First-principles data

Formula; Symmetry; System; Method; Remark; log10 D0 (D0 in m²/s, T = 400 °C)
Ni-Al compound Ni2Al3; No. 164; C_i migration, [001] direction, where diffusivity is lowest; RPBE + harmonic transition-state theory on rescaled r2SCAN geometries and vibrations; not checked against measurements; -6.5